Simulation summary

Compound	Case	Method	Remark	E_min of H ions to transfer E_d (any surviving defect) [eV]	E_min of He ions to transfer E_d (any surviving defect) [eV]	E_min of B ions to transfer E_d (any surviving defect) [eV]	E_min of F ions to transfer E_d (any surviving defect) [eV]	E_min of Ar ions to transfer E_d (any surviving defect) [eV]	E_min of As ions to transfer E_d (any surviving defect) [eV]
SiO2 (silica)	Si recoil, α-quartz structure, bonded to 4 O, 180-atom cell at 0 K, kicked about 3° off [10-10], 50° from pointing at a bonded neighbour, on a line that passes 1.0 Å from the O atom 4.0 Å ahead	r²SCAN molecular dynamics	this method missed its lab check in oxides; from the kinematics of one head-on collision with a free atom	256	78.3	42.6	35.5	35.3	43.1